formula & system & theory & remark & result \\
\hline
4H-silicon carbide & nitrogen on the carbon site adjacent to arsenic on the silicon site, 4H polytype, charge +1, spin 1/2, on the hexagonal site of C and the quasi-cubic site of Si, about Cs symmetry, nucleus: As with 3 C at 1.92 Å, part of the defect and with the most spin & PBEsol on HSE06 geometries & - & quadrupole coupling constant e²qQ/h of ⁷⁵As -16.4 MHz; ∫(ρ↑ − ρ↓) dV over the atom's Voronoi cell 0.334 electrons \\
low quartz (silica) & interstitial hydrogen adjacent to magnesium on the silicon site, M_tot = 0 μ_B at q = +1, M_tot = 1 μ_B at q = 0, metastable state at q = 0 & HISS & it has rearranged away from the named sites; a lower electronic state was found; such values missed their lab check & ΔE_rel at q = +1, initial geometry q = 0 3.85 eV; ΔE_rel at q = 0, initial geometry q = +1 5.45 eV \\
amorphous InGaZnO4 (a-InGaZnO4) & Zn atom (bonded to 4 O; 3.45 Å from the defect) at interstitial H (charge -1; as a hydroxyl; nearest metals Ga at 2.6 Å, Zn at 2.6 Å, Zn at 2.7 Å, In at 3.0 Å and Ga at 3.2 Å) & HSE06 on r2SCAN geometries & such values missed their lab check; a learned potential made the glass; it may ionize in a larger cell; metals trap two of the electrons, and in HSE06 such forms are almost never as stable as charge +1; includes a lasting rearrangement of the glass & zinc-67 quadrupolar coupling C_Q 20.4 MHz \\
gas-phase reaction Ru(Me-amd)2(CO)2 + NH3 → Ru(NH2)(Me-amd)(CO)2 + HMe-amd & Me-amd: N,N'-dimethylacetamidinato & PBE0-D3(BJ) & not checked against measurements; the saddle lies below the separated products; the reactants first form a complex; the barrier from the reactants' complex may be much higher & one-step activation enthalpy at 298 K relative to the separated reactants -19.9 kJ mol⁻¹; entropy change from separated reactants to the transition state of one step (298 K, 1 bar) -171 J/(mol K) \\